formula & system & theory & remark & Si IAO charge (ground state) [e] \\
\hline
SiO2 on Si(001) (model 3) & Si atom (bonded to 3 O at 1.61 to 1.64 Å and 1 Si at 2.40 Å; 1.2 Å from the defect's centre; 3.3 Å into the amorphous SiO2 from the interface) at an O vacancy (charge 0; 2.7 Å into the amorphous SiO2 from the interface) in a stack & HSE06 & one small model of the interface & 1.40 \\